DFT results

Within r²SCAN, an O atom (bonded to 2 In and 1 Zn; 3.10 Å from the defect) at an O vacancy holding two H (charge +2; as one H on metal and a hydroxyl; the missing O was bonded to 2 In and 1 Ga; nearest metals Ga at 1.7 Å, In at 2.0 Å, In at 2.4 Å, Ga at 3.3 Å and Zn at 3.8 Å) in low-density a-InGaZnO<sub>4</sub> (ρ = 4.75 g/cm³) (remark: such values missed their lab check; a learned potential made the glass) is found to have a quadrupole coupling C_Q of ¹⁷O of 5.38 MHz and a field-gradient asymmetry η of 0.53.